DFT-HSE06 run on double perovskite La2LiO6Sb finished: magnetization M = 0.00 Bohr magnetons per atom
DFT-r2SCAN run on Bi12O20Zn sillenite (remark: the magnetic order is undecided) finished: magnetization M = 0.05 Bohr magnetons per atom
DFT-r2SCAN run on Be3Ge3O12SZn4 (P-43n) finished: average volume per atom = 12.2 A^3/atom
DFT-HSE06 run on Au2MgO4Sn (P2/m) finished: average volume per atom = 13.4 A^3/atom
r2SCAN+rVV10 run on Rh3SbTe2 (Cmcm) finished: enthalpy of formation = -0.41 eV atom⁻¹
r2SCAN+rVV10 run on Sb3Se6Y (P21/m) finished: calculated density = 5.54 g/cm^3, energy above the lowest-energy combination of other phases = 12 meV per atom, cohesion energy = 3.63 eV atom⁻¹
DD-r2SCANH run on O7Sc2Si2 (P43212) finished: calculated VBM–CBM gap = 8.00 eV
DFT-r2SCAN run on O13Ru4Tl4 (R-3m) finished: average volume per atom = 12.8 A^3/atom
DFT (LDA) run on OsSi2W5 (P4mm) finished: calculated density = 16.82 g/cm^3, energy above the lowest-energy combination of other phases = 116 meV per atom, electronic density of states at the Fermi level N(EF) = 0.71 per eV per atom
DFT-PBEsol run on RhSm4Sn4 (C2/m), (20-1)-oriented surface finished: WF = 2.95 eV
the study of a defect (r2SCAN, against HSE06's band edges) run on BiIrSb (P21/c), H_i finished: E_form (mid-gap Fermi level, growth conditions favoring the defect) = 1.30 eV
r2SCAN+rVV10 run on InNa2PdPt (Cc) finished: calculated density = 7.11 g/cm^3, energy above the lowest-energy combination of other phases = 110 meV per atom, cohesion energy = 3.37 eV atom⁻¹, electronic density of states at the Fermi level N(EF) = 0.32 per eV per atom